| Crystal | Space group | Case | Functional | Remark | Calculated band gap [eV] |
|---|---|---|---|---|---|
| Co4 Rh4 W1 | Cm, #8 | - | HSE12 | - | 0.00 |
| Cr1 Ir3 | Pm-3m, #221 | +1.5% axial strain in the [111] direction | HSE06 | doubtful | 0.00 |